Simulation summary

| formula | system | theory | remark | E_strain [meV/atom] | tension-positive uniaxial stress [GPa] |
|---|---|---|---|---|---|
| magnesiochromite (magnesium chromite) | -2.4% uniaxial strain along [111] | PET-OMat-S (machine-learned potential) | not the ground state | 4.802 | -5.740 |